- cubic Li3Sb, V_Li[0] defect (next to 8 Li), 32 atoms per supercell: PBE (remark: doubtful: the moment doesn't fit the electron count, so bands are partly filled on this k-mesh) total spin moment per cell 0.736 Bohr magnetons, highest spin magnetic moment among all atomic sites 0.038 Bohr magnetons
- Rb3NaMg4F12 (space group Im-3m), neutral Cu interstitial, 40-atom cell: PBEsol total spin moment per cell 1 Bohr magnetons, highest spin magnetic moment among all atomic sites 0.237 Bohr magnetons
- β-Li3N, H_i[0] defect, 24 atoms per supercell: PBE (remark: doubtful: the moment doesn't fit the electron count, so bands are partly filled on this k-mesh) total spin moment per cell 0.594 Bohr magnetons, highest spin magnetic moment among all atomic sites 0.091 Bohr magnetons
- Hf2TiS6 (space group C2/m, no. 12), V_Hf[0] defect, 27 atoms per supercell: PBEsol (remark: doubtful: the moment doesn't fit the electron count, so bands are partly filled on this k-mesh) total spin moment per cell 0.683 Bohr magnetons, highest spin magnetic moment among all atomic sites 0.280 Bohr magnetons
- Na4FeO4 (space group P-1, no. 2), Mg_Na defect (site 3 of 4), doped with 12.5% magnesium: r²SCAN total spin moment per cell 8.999 Bohr magnetons, highest spin magnetic moment among all atomic sites 3.915 Bohr magnetons
- CuAu-ordered In0.5Ga0.5P, V_In[0] defect, 32 atoms per supercell: PBE (remark: doubtful: the moment doesn't fit the electron count, so bands are partly filled on this k-mesh) total spin moment per cell 0.778 Bohr magnetons, highest spin magnetic moment among all atomic sites 0.081 Bohr magnetons
- MgGeN2 (space group P3m1, no. 156), V_N[0] defect (next to 1 Ge and 3 Mg), 36-atom supercell, -2.25% in-plane biaxial strain, (0001)-oriented in the ordered crystal's frame: LDA (remark: doubtful) total spin moment per cell 0.107 Bohr magnetons, highest spin magnetic moment among all atomic sites 0.014 Bohr magnetons
- cubic GaP, V_Ga[0] defect, 32 atoms per supercell: r2SCAN+D3(BJ)-ATM (remark: doubtful: the moment doesn't fit the electron count, so bands are partly filled on this k-mesh) total spin moment per cell 1.889 Bohr magnetons, highest spin magnetic moment among all atomic sites 0.201 Bohr magnetons
- Sc9Al9S2N16 (space group P31m, no. 157), far configuration: LAK total spin moment per cell 2 Bohr magnetons, highest spin magnetic moment among all atomic sites 0.220 Bohr magnetons
- θ-Al2O3 (space group C2/m, no. 12), V_Al[0] defect (6-fold site), 30 atoms per supercell: vdW-DF2 total spin moment per cell 3 Bohr magnetons, highest spin magnetic moment among all atomic sites 0.510 Bohr magnetons
- wurtzite AlN, Sn_Al defect, 1 of 18 replaced: PBE total spin moment per cell 0.926 Bohr magnetons, highest spin magnetic moment among all atomic sites 0.458 Bohr magnetons
- ordered Si0.5Ge2.5N4 (space group Pm, no. 6), V_Ge[0] defect (site 4 of 5), 42 atoms per supercell: PBE total spin moment per cell 4 Bohr magnetons, highest spin magnetic moment among all atomic sites 0.636 Bohr magnetons